Calculated properties

Compound  Symmetry  Case  Functional  Remark  Result
gas-phase reaction WF5Cl → WF5 + Cl  -  -  CCSD(T)//PBE0-D3(BJ)  -  bond dissociation enthalpy at 298 K 314.4 kJ mol⁻¹
first transition state in the aqueous cleavage of the Si-O bond of Si(NHSiH3)2(OH)-OSiH3 (a cluster model of silicon oxynitride) by water  -  3 further explicit waters, in pure water, associative path; at this point: Si-O forms and 2 H transfers  ωB97M-V/SMD//B3LYP-D4  -  Wiberg index of the scissile Si–O bond to the leaving group 0.51; charge of the central Si in Knizia's intrinsic atomic orbital scheme 1.77 e; IAO atomic charge on the departing O atom -1.02 e; Wiberg index of the developing Si···O bond 0.50
gas-phase formation of InH(CH3)2 and CH3SiH2SiH3 from In(CH3)3 and Si2H6 via ligand exchange  -  -  PW6B95-D3(BJ)//ωB97X-D3(BJ)  not checked against measurements  enthalpy change from reactants to products at 298 K -19.2 kJ mol⁻¹
*SiH2Cl → *SiHCl + *H on Mo3Si(110) (Si-terminated)  -  -  harmonic transition-state theory on r2SCAN+rVV10//rev-vdW-DF2  the same calculation in rev-vdW-DF2 missed its lab check on barriers  lg(k_fwd/s⁻¹) at 200 °C 13.0; lg(k_fwd/s⁻¹) at 300 °C 13.1; lg(k_fwd/s⁻¹) at 400 °C 13.1; lg(k_rev/s⁻¹) at 300 °C, site-normalised, unit coverages 13.1
amorphous In-Ga-Zn oxide (In:Ga:Zn = 3:2:1)  -  O atom (bonded to 2 In and 1 Zn; 2.77 Å from the defect) at interstitial H (charge -1; as H on metal; nearest metals In at 1.7 Å, In at 2.0 Å, Ga at 2.6 Å, Ga at 2.7 Å and Ga at 3.5 Å)  r²SCAN  not checked against measurements; a learned potential made the glass; usually not the lowest form at this charge; without the cell's charged background, about 0.2 eV higher per unit of positive charge; with the core hole its sign may differ  O 1s binding energy shift in the initial-state approximation, relative to the O mean in the pristine film -0.71 eV; initial-state contribution to the O 1s binding energy shift, referenced to the same atom with no defect present -0.34 eV
two-atom system of uncharged Mn and Nb in free space  -  energetically lowest electronic state obtained  scalar-relativistic r2SCAN  -  energy of the highest occupied orbital at an internuclear distance of 1.2 Å -3.80 eV; energy of the highest occupied orbital at an internuclear distance of 1.3 Å -3.87 eV; energy of the highest occupied orbital at an internuclear distance of 1.4 Å -3.97 eV; energy of the highest occupied orbital at an internuclear distance of 1.5 Å -4.09 eV; energy of the highest occupied orbital at an internuclear distance of 1.6 Å -4.27 eV; energy of the highest occupied orbital at an internuclear distance of 1.8 Å -4.13 eV
wurtzite AlN  -  vanadium-on-Al substitution, 1×10²⁰ cm⁻³ of defects in the +2 charge state, neglecting phonon-carrier scattering  PBEsol (partly with r2SCAN force constants) + T-matrix and Boltzmann transport  the same calculation in r2SCAN missed its lab check on dopants that give free carriers; the defect's scattering is probably a little low  average rate of phonon scattering by defects at 2 THz 0.34 ns⁻¹; average rate of phonon scattering by defects at 3 THz 1.8 ns⁻¹; average rate of phonon scattering by defects at 4 THz 6.3 ns⁻¹; average rate of phonon scattering by defects at 6 THz 50 ns⁻¹; average rate of phonon scattering by defects at 8 THz 69 ns⁻¹; average rate of phonon scattering by defects at 12 THz 130 ns⁻¹
bare TiN(100)  -  MoCl5 adsorbed on a full inhibitor layer of 1,3-dimethylimidazol-2-ylidene (bound by IMe → C5H7N2* + ½ H2; 3.4 per nm²), less one molecule per cell,, 1.78 nm² cell  optB88-vdW//r2SCAN+rVV10  not checked against measurements; its electronic state is in doubt  non-dissociative adsorption energy (negative if bound) -5.33 eV
4H-SiC  -  Mg-vacancy pair (MgSi–VC), at the hexagonal C site and the quasi-cubic Si site, total magnetic moment 1 μB (charge -1) and 0 μB (charge -2), metastable state of charge -1  HISS  such values missed their lab check  emission bandwidth at 0 K for hole capture by a center of charge -2 0.42 eV
orthorhombic YF3  Pnma, #62  Sn-on-Y substitution (SnY)  HSE  the carriers may be the host's own; a charge may not be stable; the host's gap may be too narrow; this method missed its lab check  (-/2-) CTL above the VBM 9.19 eV; (-/2-) CTL below the CBM 1.08 eV; (2-/3-) CTL above the VBM 9.59 eV; (2-/3-) CTL below the CBM 0.67 eV
the reaction Ta(NH3)Cl* → Ta(NH2)Cl* + H* on N-terminated ε-TaN(10-11)  -  -  rev-vdW-DF2  this method puts whole depositions too far uphill  Δ_rE for separately adsorbed species -1.57 eV
interstitial H2 molecule in amorphous In-Ga-Zn oxide (In:Ga:Zn = 3:1:2)  -  n-type limit with E_F at the CBM, vs. H2 gas  DD-PBE0  a learned potential made the glass; not checked against measurements  standard deviation of the formation energy of intact H2 over void-adjacent sites in charge state 0 0.17 eV
*Al(CH3)2Cl → *Al(CH3)2 + *Cl on Al3Ta(110) (Al-terminated)  -  -  RPBE//rev-vdW-DF2  the saddle is mainly another motion than the bond's breaking  E_a from the adsorbed reactant 0.52 eV; transition-state energy referenced to the vapor-phase reactant -0.11 eV
hydroxylated α-cristobalite SiO2(101) with 4.9 OH/nm² as single silanols  -  ordered monolayer of the silanetriol C2H8O3Si (O-H* + R-Si(OH)3 → O-Si(OH)2R* + H2O, R = ethyl)  BEEF-vdW on rev-vdW-DF2 geometries  this kind of calculation missed its lab check; the silanes aren't cross-linked  optimal packing density in terms of energy per molecule, comparing 2.45 and 4.9 2.45 molecules/nm²
an adlayer of CH3C on Ir(211)  -  1.09 nm² cell  rev-vdW-DF2  -  Φ(θ = 0.9 nm⁻²) 5.14 eV; average Bader charge per adsorbate at a coverage of 0.9 nm⁻² -0.25 e; Φ(θ = 2.7 nm⁻²) 4.51 eV; average Bader charge per adsorbate at a coverage of 2.7 nm⁻² -0.23 e; Φ(θ = 3.7 nm⁻²) 4.23 eV; average Bader charge per adsorbate at a coverage of 3.7 nm⁻² -0.26 e
amorphous mixed oxide of indium, gallium and zinc in the atomic proportions 2:2:1  -  In atom (bonded to 6 O at 2.11 to 2.34 Å), sample 7, generated by quenching, no defect introduced  LAK on r2SCAN geometries  such values missed their lab check, which had only other elements; a learned potential made the glass  ¹¹⁵In nuclear quadrupole coupling constant (C_Q) 146 MHz
missing O atom with 2 H atoms added, near the boundary of amorphous Al2O3 on amorphous InGa3Zn2O8  -  0.7 Å deep in a-Al2O3, measured from interface 1  r²SCAN  one site in one model; a lower structure may be missing; the passivant doesn't stay bonded at the defect; binding against interstitial H probably comes from the glass's unlike sites, not an attraction; includes a wider rearrangement of the stack; an unsure charge correction; not checked against measurements  BE (positive if bound) vs. 2 separate interstitial H 4.1 Å into a-Al2O3, E_F at the a-InGa3Zn2O8 gap centre 0.40 eV
gas-phase ion-pair formation e⁻ + PH2(OEt) → PH2⁻ + OEt⁺ (rearranged) + e⁻  -  -  B2GP-PLYP-D3(BJ)//ωB97X-D3(BJ)  not checked against measurements  thermochemical threshold E_th(0 K) 8.52 eV
reaction Al(CH3)3* + CuCl* → Al(CH3)3Cl* + Cu* on Cu(111)  -  -  harmonic transition-state theory on optB88-vdW//rev-vdW-DF2  the same calculation in rev-vdW-DF2 missed its lab check on barriers; the path may rise further; a lower minimum lies just before the saddle; only an estimate, as no saddle converged  log10 of the forward reaction rate per site in s⁻¹ at unit coverages and 200 °C 11.1; log10 of the forward reaction rate per site in s⁻¹ at unit coverages and 300 °C 11.5; log10 of the forward reaction rate per site in s⁻¹ at unit coverages and 400 °C 11.8
the aqueous cleavage of the Si-N bond of Si(NHSiH3)2(NH2)-NH2 (a cluster model of silicon nitride) by HF2⁻  -  3 further explicit waters, etchant at 1 mol/L, associative path  ωB97M-V/C-PCM//B3LYP-D4  this method missed its lab check; ωB97M-V's Si-N barriers are far below those from measured etch rates  free energy of activation ΔG_act (25 °C, max. rise from reactants or any prior minimum) 52.3 kJ mol⁻¹; per-bond log10 TST rate (rate in s⁻¹) for 1 M etchant at T = 25 °C 3.6
protonolysis reaction CuCl(g) + N2H4(g) → Cu(NH2NH)(g) + HCl(g)  -  -  collision-limit rate theory on PW6B95-D3(BJ)//ωB97X-D3(BJ)  the same calculation in ωB97M-V missed its lab check on rates; no saddle was found, and the real rate may be far lower; the pair may be trapped as a complex  decadic logarithm of an upper limit on the reaction rate constant in cm³ per molecule per second at 100 °C in the high-pressure limit -28.9; decadic logarithm of an upper limit on the reaction rate constant in cm³ per molecule per second at 200 °C in the high-pressure limit -24.6; decadic logarithm of an upper limit on the reaction rate constant in cm³ per molecule per second at 300 °C in the high-pressure limit -21.8; decadic logarithm of an upper limit on the reaction rate constant in cm³ per molecule per second at 400 °C in the high-pressure limit -19.9
dissociation of SiCl2(AsH3) into SiCl(AsH3) and Cl in the gas phase  -  -  PBE0-D3(BJ)//ωB97X-D3(BJ)  not checked against measurements  BDE at 0 K 4.14 eV
two-atom system of uncharged O and La in free space  -  lowest state found, referenced to the free atoms  scalar-relativistic LDA  not checked against measurements  pair potential V(r) at r = 0.6 Å 483.6 eV; pair potential V(r) at r = 0.7 Å 292.1 eV; pair potential V(r) at r = 0.8 Å 177.0 eV; pair potential V(r) at r = 0.9 Å 101.4 eV; pair potential V(r) at r = 1 Å 54.84 eV; pair potential V(r) at r = 1.1 Å 27.15 eV
the gas-phase dissociative ionization e⁻ + MgMe(NH2) → MgMe⁺ + NH2 + 2 e⁻  -  -  CCSD(T)//ωB97X-D3(BJ)  not checked against measurements  thermochemical threshold E_th(0 K) 10.24 eV
diamond-cubic Ge  Fd-3m  interstitial H, charge +1, no free-carrier scattering, 1e20 defects/cm³  HSE06 (partly with r2SCAN force constants) + T-matrix and Boltzmann transport  the same calculation in r2SCAN missed its lab check on dopants that give free carriers; rough, as an atom is too loosely held to be harmonic  κ_ph at room temperature for a 20 nm phonon-boundary scattering length 7.99 W m⁻¹ K⁻¹; κ_ph at room temperature for a 100 nm phonon-boundary scattering length 17.2 W m⁻¹ K⁻¹; κ_ph at room temperature for a 1000 nm phonon-boundary scattering length 32.0 W m⁻¹ K⁻¹
bare β-Si3N4 (10-10) surface  -  surface Si atom (bonded to 4 N; 0.6 Å below the surface's top heavy atom; one of 3 alike)  r2SCAN ΔSCF on r2SCAN+rVV10 geometries  its lab check passed, but had no case like this  Si 2p3/2 ionization potential (IP, relative to vacuum, aligned to one experimental line) 108.38 eV; E_B(Si 2p3/2) − E_B(substrate Si 2p3/2) 0.99 eV; initial-state Si 2p3/2 chemical shift referenced to the substrate signal 1.06 eV; ΔBE_final(Si 2p3/2) vs. substrate peak -0.07 eV
amorphous InGaZnO4 quenched at 270 K/ps  -  O atom (bonded to 2 In and 1 Zn; to 2 In, 1 Ga and 1 Zn without the defect; 2.49 Å from the defect) at an O vacancy holding one H (charge +1; as H on metal; the missing O was bonded to 1 In and 2 Ga; nearest metals Ga at 1.8 Å, Ga at 2.0 Å, In at 2.5 Å, In at 3.2 Å and Zn at 3.2 Å)  r²SCAN  not checked against measurements; a learned potential made the glass; includes a lasting rearrangement of the glass; without the cell's charged background, about 0.2 eV higher per unit of positive charge; with the core hole its sign may differ  O 1s binding energy shift in the initial-state approximation, relative to the O mean in the pristine film -0.15 eV; initial-state contribution to the O 1s binding energy shift, referenced to the same atom with no defect present -0.51 eV
amorphous mixed oxide of indium, gallium and zinc in the atomic proportions 3:1:1  -  Zn atom (bonded to 5 O; 3.14 Å from the defect) at an O vacancy holding two H (charge +2; as one H on metal and a hydroxyl; the missing O was bonded to 2 In and 2 Zn; nearest metals In at 2.0 Å, Zn at 2.2 Å, In at 2.4 Å, Zn at 2.7 Å and Zn at 3.1 Å)  LAK on r2SCAN geometries  such values missed their lab check; a learned potential made the glass  nuclear quadrupole coupling constant C_Q of ⁶⁷Zn -26.7 MHz
BN  F-43m, #216  C-on-B substitution (CB), charge state +1, free-carrier scattering neglected, defect concentration 1 × 10²⁰ cm⁻³, T = 300 K, RTA  PBEsol (partly with r2SCAN force constants) + T-matrix and Boltzmann transport  the same calculation in r2SCAN missed its lab check on dopants that give free carriers; the defect's scattering is probably a little low  phonon frequency at 50% thermal conductivity accumulation 10 THz; Λ_ph at 50% cumulative κ_ph 320 nm
otherwise H-passivated Si(001)-2×1 surface  -  reaction AsH2C(CH3)3(g) → AsHC(CH3)3* + H* (dissociative adsorption; AsHC(CH3)3 goes to the Si atom and H to the Ge atom) at the two atoms of one dimer (bare Si and bare Ge), in-plane supercell area 2.36 nm²  ωB97M-V//r2SCAN+rVV10  r2SCAN+rVV10 missed its lab check on barriers  ΔE‡ (from the adsorbed state) 0.87 eV; transition state energy with respect to the isolated reactants -0.60 eV; reverse reaction barrier 1.92 eV
gas-phase dissociative electron attachment e⁻ + Mo(allyl)(CO) → Mo(allyl)⁻ + CO  -  -  r2SCAN-D4//ωB97X-D3(BJ)  not checked against measurements; a ground state's spin is unsure  thermochemical threshold E_th(0 K) 1.18 eV
bare bixbyite In2O3(111)  -  reaction InCl3(CH3CN)* + CH3CN(g) → InCl3(CH3CN)2* at a top In atom (originally bonded to 5 O), 1.78 nm² cell  r2SCAN+rVV10  not checked against measurements; a state may be metastable  reaction energy of the ligand's uptake -0.99 eV